PBE0-D3(BJ)//ωB97X-D3(BJ) gives the gas-phase dissociative electron attachment e⁻ + Cu(OH)(dmap) → Cu(dmap) + OH⁻ (dmap: 1-dimethylamino-2-propoxo) (remark: not checked against measurements) a thermodynamic threshold (T = 0 K) of 1.80 eV.
CCSD(T)//ωB97X-D3(BJ) gives the gas-phase dissociative ionization e⁻ + HfF3(NH2) → HfF2(NH2)⁺ + F + 2 e⁻ (remark: not checked against measurements) a thermodynamic threshold (T = 0 K) of 14.12 eV.
ωB97M-V//ωB97X-D3(BJ) predicts that the gas-phase dissociative electron attachment e⁻ + FeCp(NH2) → Fe(NH2) + Cp⁻ (remark: not checked against measurements; a ground state's spin is unsure) has a thermodynamic threshold (T = 0 K) of 2.05 eV.
r2SCAN-D4//ωB97X-D3(BJ) gives the gas-phase dissociative ionization e⁻ + MoMe2 → MoMe + CH3⁺ + 2 e⁻ (remark: not checked against measurements) a thermodynamic threshold (T = 0 K) of 12.35 eV.
r2SCAN-D4//ωB97X-D3(BJ) gives the gas-phase ion-pair formation e⁻ + TiCpH2 → TiH2⁺ (rearranged) + Cp⁻ + e⁻ (remark: not checked against measurements) a thermodynamic threshold (T = 0 K) of 9.23 eV.
ωB97M-V//ωB97X-D3(BJ) predicts that the ionizing electron collision with gas-phase CF$_{3}$CF=CHF that yields the CHFCFCF$_{2}$ cation, a neutral F atom and 2 free electrons (parent molecule: (Z)-1,2,3,3,3-pentafluoropropene) has a thermodynamic threshold (T = 0 K) of 12.92 eV.
r2SCAN-D4//ωB97X-D3(BJ) gives the gas-phase ion-pair formation e⁻ + PO2H → P(O)H⁺ + O⁻ + e⁻ (remark: not checked against measurements) a thermodynamic threshold (T = 0 K) of 14.61 eV.
B2GP-PLYP-D3(BJ)//ωB97X-D3(BJ) gives the gas-phase ion-pair formation e⁻ + TaCl4(OtBu) → TaCl3(OtBu)⁺ + Cl⁻ + e⁻ (remark: not checked against measurements) a thermodynamic threshold (T = 0 K) of 6.56 eV.
PBE0-D3(BJ)//ωB97X-D3(BJ) gives the gas-phase dissociative ionization e⁻ + LaCl3(NHMe2) → LaCl2(NHMe2) + Cl⁺ + 2 e⁻ (remark: not checked against measurements) a thermodynamic threshold (T = 0 K) of 18.55 eV.
B2GP-PLYP-D3(BJ)//ωB97X-D3(BJ) gives the gas-phase dissociative ionization e⁻ + TiCpMe → TiCp + CH3⁺ + 2 e⁻ (remark: not checked against measurements; a ground state's spin is unsure) a thermodynamic threshold (T = 0 K) of 12.72 eV.
CCSD(T)//ωB97X-D3(BJ) predicts that H⁻ production by DEA to gas-phase TeH(NCO) with Te(NCO) as the neutral fragment (remark: not checked against measurements) has a thermodynamic threshold (T = 0 K) of 1.87 eV.
B2GP-PLYP-D3(BJ)//ωB97X-D3(BJ) gives the gas-phase dissociative ionization e⁻ + BCl(NMe2) → BCl + NMe2⁺ + 2 e⁻ (remark: not checked against measurements; a ground state's spin is unsure; the ion is taken intact, though it has a lower isomer) a thermodynamic threshold (T = 0 K) of 12.60 eV.
r2SCAN-D4//ωB97X-D3(BJ) gives the gas-phase dissociative electron attachment e⁻ + HCOOMe → CH2OCHO⁻ + H (parent molecule: methyl formate) (remark: not checked against measurements) a thermodynamic threshold (T = 0 K) of 3.42 eV.
PBE0-D3(BJ)//ωB97X-D3(BJ) predicts that electron-impact ion-pair formation from gas-phase NiO(OH) giving Ni(OH)⁺ and O⁻ (remark: not checked against measurements) has a thermodynamic threshold (T = 0 K) of 10.79 eV.
CCSD(T)//ωB97X-D3(BJ) gives dissociative electron capture by gaseous NiBr$_{2}$ to give NiBr⁻ and atomic bromine (remark: not checked against measurements; a ground state's spin is unsure) a thermodynamic threshold (T = 0 K) of 1.85 eV.
B2GP-PLYP-D3(BJ)//ωB97X-D3(BJ) gives the gas-phase dissociative electron attachment e⁻ + ZnMe(CH2SiMe3) → ZnMe⁻ + CH2SiMe3 (remark: not checked against measurements) a thermodynamic threshold (T = 0 K) of 2.40 eV.
B2GP-PLYP-D3(BJ)//ωB97X-D3(BJ) gives electron-impact ion-pair formation from gas-phase MoOClBr giving MoOBr⁺ and Cl⁻ (remark: not checked against measurements) a thermodynamic threshold (T = 0 K) of 9.03 eV.
CCSD(T)//ωB97X-D3(BJ) predicts that the gas-phase dissociative ionization e⁻ + CH2C≡CH → CH2C⁺ + CH + 2 e⁻ (parent molecule: propargyl radical) (remark: not checked against measurements) has a thermodynamic threshold (T = 0 K) of 17.95 eV.
B2GP-PLYP-D3(BJ)//ωB97X-D3(BJ) gives the gas-phase ion-pair formation e⁻ + Fe(CO)3(CNMe) → Fe(CO)2(CNMe)⁻ + CO⁺ + e⁻ (CNMe: methyl isocyanide) (remark: not checked against measurements; the double hybrid and the other functionals disagree; a ground state's spin is unsure; spin-contaminated; an electronic state is unsure) a thermodynamic threshold (T = 0 K) of 15.18 eV.
r2SCAN-D4//ωB97X-D3(BJ) predicts that the gas-phase dissociative ionization e⁻ + MoCp2(NH2)2 → MoCp(NH2)2⁺ + Cp + 2 e⁻ (remark: not checked against measurements; a ground state's spin is unsure) has a thermodynamic threshold (T = 0 K) of 8.02 eV.
PBE0-D3(BJ)//ωB97X-D3(BJ) gives the gas-phase dissociative electron attachment e⁻ + Al(nPr)Cl2 → Al(nPr)Cl + Cl⁻ (remark: not checked against measurements) a thermodynamic threshold (T = 0 K) of 1.44 eV.
B2GP-PLYP-D3(BJ)//ωB97X-D3(BJ) predicts that the gas-phase dissociative electron attachment e⁻ + C3F8 → i-C3F7⁻ + F (parent molecule: octafluoropropane) (remark: not checked against measurements) has a thermodynamic threshold (T = 0 K) of 2.39 eV.
B2GP-PLYP-D3(BJ)//ωB97X-D3(BJ) predicts that the gas-phase dissociative ionization e⁻ + PtMe3(OH) → PtMe2(OH) + CH3⁺ + 2 e⁻ (remark: not checked against measurements) has a thermodynamic threshold (T = 0 K) of 11.97 eV.
r2SCAN-D4//ωB97X-D3(BJ) gives electron-impact ion-pair formation from gas-phase AsI$_{2}$ giving AsI⁺ and I⁻ (remark: not checked against measurements) a thermodynamic threshold (T = 0 K) of 7.54 eV.